r²SCAN+U gives trigonal CaAs$_{2}$O$_{6}$ (P$\bar{3}$1m) (without spin polarization) a ρ of 4.59 g/cc. r²SCAN predicts that tetragonal Hf$_{4}$C$_{3}$N (I4/mmm) has a ρ of 12.93 g/cc, a formation energy ΔE$_{cp}$ relative to the most competing phases of -4 meV per atom, a cohesive energy of 7.99 eV per atom and a density of states at the Fermi level of 0.16 per eV per atom. r²SCAN gives tetragonal BaNd$_{2}$CuO$_{5}$ (barium neodymium copper oxide) (P4/mbm) a ρ of 7.19 g/cc and a formation energy ΔE$_{cp}$ relative to the most competing phases of -25 meV per atom. r²SCAN+U gives orthorhombic copper niobate (Pbcn) a ρ of 5.63 g/cc and a formation energy ΔE$_{cp}$ relative to the most competing phases of -3 meV per atom. Experimentally, CuNb2O6 (phase not stated) has a density of 5.6 g/cm³. r²SCAN predicts that ErMgAu (P-62m) has a ρ of 9.79 g/cc, a formation energy ΔE$_{cp}$ relative to the most competing phases of -40 meV per atom and a density of states at the Fermi level of 0.66 per eV per atom. r²SCAN gives tetragonal CaNiGe (calcium nickel germanide) (P4/nmm) a ρ of 4.98 g/cc, a formation energy ΔE$_{cp}$ relative to the most competing phases of 22 meV per atom, a cohesive energy of 4.10 eV per atom and a density of states at the Fermi level of 0.69 per eV per atom. r²SCAN+U predicts that monoclinic Fe$_{2}$O$_{2}$(TeO$_{3}$) (P2$_{1}$/c) has a ρ of 5.25 g/cc and a formation energy ΔE$_{cp}$ relative to the most competing phases of 1 meV per atom. r²SCAN gives orthorhombic Zr-Ni compound Zr$_{2}$Ni$_{3}$ (Fdd2) a ρ of 7.92 g/cc, a formation energy ΔE$_{cp}$ relative to the most competing phases of 54 meV per atom, a cohesive energy of 5.45 eV per atom and a density of states at the Fermi level of 0.65 per eV per atom. Experiment gives Zr2Ni3 (amorphous) a density of 7.81 g/cm³. r²SCAN predicts that rhombohedral Ta-Nb-Ru compound Ta$_{2}$Nb$_{2}$Ru (R$\bar{3}$m) has a ρ of 12.73 g/cc, a formation energy ΔE$_{cp}$ relative to the most competing phases of -5 meV per atom, a cohesive energy of 7.27 eV per atom and a density of states at the Fermi level of 0.52 per eV per atom. r²SCAN gives LaNi2ZnAl4 (Immm) a ρ of 5.29 g/cc, a formation energy ΔE$_{cp}$ relative to the most competing phases of 34 meV per atom, a cohesive energy of 4.21 eV per atom and a density of states at the Fermi level of 0.36 per eV per atom. r²SCAN gives hexagonal Zr-Tc-Fe compound Zr$_{2}$TcFe$_{3}$ (P6$_{3}$/mmc) a ρ of 8.07 g/cc, a formation energy ΔE$_{cp}$ relative to the most competing phases of 23 meV per atom, a cohesive energy of 5.49 eV per atom and a density of states at the Fermi level of 0.36 per eV per atom. r²SCAN predicts that monoclinic SrPbGeO$_{5}$ (C2/c) has a ρ of 6.46 g/cc, a formation energy ΔE$_{cp}$ relative to the most competing phases of -15 meV per atom and a cohesive energy of 4.79 eV per atom. r²SCAN predicts that orthorhombic Ce$_{2}$CuGe (cerium copper germanide) (Pmn2$_{1}$) has a ρ of 6.95 g/cc, a formation energy ΔE$_{cp}$ relative to the most competing phases of 47 meV per atom, a cohesive energy of 4.45 eV per atom and a density of states at the Fermi level of 0.86 per eV per atom. r²SCAN+rVV10 predicts that monoclinic LiLa(CN$_{2}$)$_{2}$ (P2$_{1}$/m) has a ρ of 3.71 g/cc, a formation energy ΔE$_{cp}$ relative to the most competing phases of -13 meV per atom and a cohesive energy of 5.97 eV per atom. r²SCAN gives Hf15RhC8N8 (P1) a ρ of 12.78 g/cc, a formation energy ΔE$_{cp}$ relative to the most competing phases of 83 meV per atom, a cohesive energy of 7.68 eV per atom and a density of states at the Fermi level of 0.21 per eV per atom. r²SCAN gives layered Li$_{2}$MnO$_{3}$ a ρ of 3.95 g/cc, a formation energy ΔE$_{cp}$ relative to the most competing phases of -83 meV per atom and a cohesive energy of 4.74 eV per atom. In experiments on Li2MnO3 (C2/m), the density is 3.9 g/cm³ (monoclinic).